Computed values

At the DFT-HSE06 level, a Ga vacancy with added 2 H near the interface of Al2O3 on As-terminated In0.5Ga0.5As(001) (5.4 Å into the In0.5Ga0.5As from its upper (001) interface with Al2O3, arsenic-terminated (interface 1)) (remark: one site in one model; this method missed its lab check) shows a defect transition level (+1/-1) above EV of In0.5Ga0.5As of 0.03 eV.